Computed values

When a Ga atom (neighbours O at 1.87, 1.91, 1.93, 1.93 and 2.07 Å; nearest metal Ga at 2.99 Å; 5.38 Å from the defect) at an O vacancy holding one H (charge 0; as H on metal; the missing O was bonded to 2 Ga and 1 Zn; nearest metals Zn at 1.7 Å, Ga at 1.8 Å, Ga at 2.2 Å, Zn at 3.8 Å and Zn at 3.8 Å) in Ga-Zn-O in the amorphous phase (Ga:Zn at. ratio 2:1) is calculated with HSE06 on r2SCAN geometries (remark: not checked against measurements; a learned potential made the glass; the structure isn't a minimum in HSE06; it may ionize in a larger cell; this method's Ga and In couplings were 30 to 70% too small in two measured radicals; the isotropic part lacks core polarization; this form is never the stable one in HSE06), the isotropic ⁶⁹Ga hyperfine interaction A$_{iso}$ is 117 MHz, the ⁶⁹Ga principal hyperfine coupling (smallest in magnitude) is 115 MHz, the intermediate-magnitude principal value of the ⁶⁹Ga hyperfine tensor is 115 MHz and the ⁶⁹Ga hyperfine coupling A$_{zz}$ (largest-magnitude principal value) is 122 MHz.

When a Ga atom (neighbours O at 1.85, 1.85 and 1.89 Å; nearest metal Ga at 2.82 Å; 1.41 Å from the defect) with the most spin in its sphere at an O vacancy with one H 2.9 Å away (charge 0; as H on metal; the missing O was bonded to 3 Ga; the metals nearest to the vacant site are Ga at 1.4 Å, Ga at 1.8 Å, Ga at 2.6 Å, Ga at 3.4 Å and Ga at 3.5 Å) in non-crystalline Ga$_2$O$_3$ is calculated with DFT-r2SCAN (remark: not checked against measurements; a learned potential made the glass; this method's Ga and In couplings were 30 to 70% too small in two measured radicals; the isotropic part lacks core polarization; this form is never the stable one in HSE06), the isotropic ⁶⁹Ga hyperfine interaction A$_{iso}$ is 2158 MHz, the ⁶⁹Ga principal hyperfine coupling (smallest in magnitude) is 2087 MHz, the intermediate-magnitude principal value of the ⁶⁹Ga hyperfine tensor is 2093 MHz and the ⁶⁹Ga hyperfine coupling A$_{zz}$ (largest-magnitude principal value) is 2295 MHz.

When a Ga atom (neighbours O at 1.82, 1.84 and 1.87 Å; nearest metal Ga at 2.54 Å; 1.95 Å from the defect) with the most spin in its sphere at an O vacancy holding one H (charge 0; as H on metal; the missing O was bonded to 3 Ga; nearest metals Ga at 1.6 Å, Ga at 2.0 Å, Ga at 2.1 Å, Zn at 3.2 Å and Zn at 3.3 Å) in amorphous Ga-Zn oxide (Ga:Zn = 1:1) is calculated with LAK on r2SCAN geometries (remark: not checked against measurements; a learned potential made the glass; it may ionize in a larger cell; the isotropic part lacks core polarization; this form is never the stable one in HSE06), the isotropic ⁶⁹Ga hyperfine interaction A$_{iso}$ is 1720 MHz, the ⁶⁹Ga principal hyperfine coupling (smallest in magnitude) is 1648 MHz, the intermediate-magnitude principal value of the ⁶⁹Ga hyperfine tensor is 1649 MHz and the ⁶⁹Ga hyperfine coupling A$_{zz}$ (largest-magnitude principal value) is 1863 MHz.

When a Ga atom (neighbours O at 1.81, 1.88 and 1.90 Å; nearest metal Zn at 2.55 Å; 2.13 Å from the defect) with the most spin in its sphere at an O vacancy holding one H (charge 0; as H on metal; the missing O was bonded to 2 Ga and 1 Zn; nearest metals Zn at 1.6 Å, Ga at 1.9 Å, Ga at 2.1 Å, Zn at 3.1 Å and Zn at 3.5 Å) in Ga-Zn-O in the amorphous phase (Ga:Zn at. ratio 1:2) is calculated with HSE06 on r2SCAN geometries (remark: not checked against measurements; a learned potential made the glass; this method's Ga and In couplings were 30 to 70% too small in two measured radicals; the isotropic part lacks core polarization; this form is never the stable one in HSE06), the isotropic ⁶⁹Ga hyperfine interaction A$_{iso}$ is 2112 MHz, the ⁶⁹Ga principal hyperfine coupling (smallest in magnitude) is 2025 MHz, the intermediate-magnitude principal value of the ⁶⁹Ga hyperfine tensor is 2033 MHz and the ⁶⁹Ga hyperfine coupling A$_{zz}$ (largest-magnitude principal value) is 2279 MHz.

When a Ga atom (neighbours O at 1.84, 1.85 and 1.92 Å; nearest metal In at 2.98 Å; 1.63 Å from the defect) with the most spin in its sphere at an O vacancy with one H 2.9 Å away (charge 0; as H on metal; the missing O was bonded to 2 In, 1 Ga and 1 Zn; the metals nearest to the vacant site are Ga at 1.6 Å, In at 2.2 Å, In at 2.3 Å, Zn at 2.4 Å and Ga at 3.2 Å) in amorphous phase of In-Ga-Zn-O with 3:1:1 cation stoichiometry is calculated with HSE06 on r2SCAN geometries (remark: not checked against measurements; a learned potential made the glass; the structure isn't a minimum in HSE06; it may ionize in a larger cell; this method's Ga and In couplings were 30 to 70% too small in two measured radicals; the isotropic part lacks core polarization; this form is never the stable one in HSE06), the isotropic ⁶⁹Ga hyperfine interaction A$_{iso}$ is 2527 MHz, the ⁶⁹Ga principal hyperfine coupling (smallest in magnitude) is 2452 MHz, the intermediate-magnitude principal value of the ⁶⁹Ga hyperfine tensor is 2455 MHz and the ⁶⁹Ga hyperfine coupling A$_{zz}$ (largest-magnitude principal value) is 2673 MHz.